Calculations on CH<sub>3</sub>CH<sub>2</sub>OH on the (0001) surface of ruthenium with rev-vdW-DF2 yield a zero-point energy change on adsorption of 0.02 eV, a net Bader charge on the adsorbate of 0.02 e, a work function change on adsorption (one adsorbate per 1.02 nm²) of -0.88 eV and a highest harmonic wavenumber of the adsorbate of 3494 cm-1.
With rev-vdW-DF2, we obtain for MoO<sub>2</sub>F on the (321) surface of molybdenum a zero-point energy change on adsorption of 0.03 eV, a net Bader charge on the adsorbate of -1.73 e, a work function change on adsorption (one adsorbate per 1.11 nm²) of 0.63 eV and a highest harmonic wavenumber of the adsorbate of 571 cm-1.
Calculations on SiHF<sub>3</sub> on Si-terminated C54-TiSi<sub>2</sub>(111) with rev-vdW-DF2 (remark: a pose with a barely broken bond is lower; some starts fell apart, so it may be short-lived) yield a zero-point energy change on adsorption of 0.02 eV, a net Bader charge on the adsorbate of -0.05 e, a work function change on adsorption (one adsorbate per 1.36 nm²) of 0.23 eV and a highest harmonic wavenumber of the adsorbate of 2278 cm-1.
Calculations on SiBr<sub>3</sub>N(CH<sub>3</sub>)<sub>2</sub> adsorbate on the silicon-terminated (112) face of tetragonal-phase MoSi<sub>2</sub> with rev-vdW-DF2 yield a zero-point energy change on adsorption of 0.03 eV, a net Bader charge on the adsorbate of -0.03 e, a work function change on adsorption (one adsorbate per 1.24 nm²) of -0.71 eV and a highest harmonic wavenumber of the adsorbate of 3036 cm-1.
With rev-vdW-DF2, we obtain for BHCl<sub>2</sub> on the (211) surface of rhodium (remark: some starts fell apart, so it may be short-lived) a zero-point energy change on adsorption of -0.02 eV, a net Bader charge on the adsorbate of -0.23 e, a work function change on adsorption (one adsorbate per 1.07 nm²) of -0.02 eV and a highest harmonic wavenumber of the adsorbate of 1692 cm-1.
With rev-vdW-DF2, we obtain for PF<sub>3</sub>* on Ni/Si-terminated NiSi(111) a zero-point energy change on adsorption of 0.05 eV, a net Bader charge on the adsorbate of -0.03 e, a work function change on adsorption (one adsorbate per 1.16 nm²) of 0.03 eV and a highest harmonic wavenumber of the adsorbate of 824 cm-1.
Calculations on N<sub>2</sub> on the (110) surface of tungsten with rev-vdW-DF2 yield a zero-point energy change on adsorption of 0.02 eV, a net Bader charge on the adsorbate of -1.55 e, a work function change on adsorption (one adsorbate per 1.14 nm²) of 0.03 eV and a highest harmonic wavenumber of the adsorbate of 1058 cm-1.
With rev-vdW-DF2, we obtain for AlH2Cl adsorbed on Al-terminated Al3Ti(110) a zero-point energy change on adsorption of 0.06 eV, a net Bader charge on the adsorbate of -1.22 e, a work function change on adsorption (one adsorbate per 1.4 nm²) of 0.45 eV and a highest harmonic wavenumber of the adsorbate of 1339 cm-1.
With rev-vdW-DF2, we obtain for cyclo[CH<sub>2</sub>CH<sub>2</sub>CH<sub>2</sub>CH<sub>2</sub>CH<sub>2</sub>CH<sub>2</sub>CHCH](ads) on Ir(111) a zero-point energy change on adsorption of 0.01 eV, a net Bader charge on the adsorbate of 0.07 e, a work function change on adsorption (one adsorbate per 1.03 nm²) of -1.17 eV and a highest harmonic wavenumber of the adsorbate of 2991 cm-1.
With rev-vdW-DF2, we obtain for CH<sub>3</sub>CCH adsorbed on Al-terminated theta-CuAl<sub>2</sub>(001) a zero-point energy change on adsorption of 0.04 eV, a net Bader charge on the adsorbate of -1.68 e, a work function change on adsorption (one adsorbate per 1.46 nm²) of -0.23 eV and a highest harmonic wavenumber of the adsorbate of 2977 cm-1.
With rev-vdW-DF2, we obtain for AlCl adsorbed on Al/Ir-terminated IrAl(110) a zero-point energy change on adsorption of 0.05 eV, a net Bader charge on the adsorbate of 1.12 e, a work function change on adsorption (one adsorbate per 1.02 nm²) of 0.25 eV and a highest harmonic wavenumber of the adsorbate of 575 cm-1.
With rev-vdW-DF2, we obtain for RhF<sub>3</sub>* on Al/Rh-terminated RhAl(110) (remark: some starts fell apart, so it may be short-lived) a zero-point energy change on adsorption of 0.04 eV, a net Bader charge on the adsorbate of -1.38 e, a work function change on adsorption (one adsorbate per 1.01 nm²) of 1.13 eV and a highest harmonic wavenumber of the adsorbate of 585 cm-1.
With rev-vdW-DF2, we obtain for O<sub>2</sub> on the (111) surface of nickel a zero-point energy change on adsorption of 0.03 eV, a net Bader charge on the adsorbate of -0.86 e, a work function change on adsorption (one adsorbate per 0.85 nm²) of 0.35 eV and a highest harmonic wavenumber of the adsorbate of 642 cm-1.